α-cristobalite SiO₂(101) surface with 4.9 single silanol groups per nm², band of the O-H stretch of hydrogen-bonded OH bonded to Si (the higher in wavenumber of 2 such; one mode per cell) at the reacting site after the step Hf-O-H* + ZnEt2 → Hf-O-ZnEt* + C2H6 (earlier: HfCl4 binds at O-H and loses Cl as HCl, then H2O replaces the grafted group's Cl with OH, releasing HCl (three times)), cell area 1.6 nm² | PBEsol (remark: not checked against measurements; another conformer than in r2SCAN+rVV10; the product may have lower forms; rough, from few k-points) | infrared intensity per cell, sum of the two in-plane polarizations: 1600 km/mol
V_O near the a-SiO₂/1L-MoS₂ interface, at a depth of 5.5 Å in amorphous SiO₂ from interface 2, 2-fold coordinated by Si | HSE06+D3(BJ) (remark: one site in one model) | net spin polarization N↑ − N↓ in charge state +2: 0.00 Bohr magnetons | d_min(Si–Si) across the vacancy, q = +2: 3.87 Å